Computed values

Sr7Co16RhO32 (space group Pm, #6)
functional: r2SCAN+U
elastic shear modulus: 83 GPa
tensile modulus: 213 GPa